First-principles data

La2Sn2O7 [Fd-3m], titanium substituting for lanthanum (Ti_La), 1/8 substitution by PBEsol+U => net spin moment of the cell 1 μB, largest spin moment on one atom 0.923 μB
MnPd2Ga [I4/mmm], neutral Mn-on-Pd antisite, 32-atom cell by r2SCAN => density of states within about 0.4 eV of the Fermi level 0.393 states/eV per atom, spin polarisation near the Fermi level -17.33 %, net spin moment of the cell 37.87 μB, largest spin moment on one atom 4.126 μB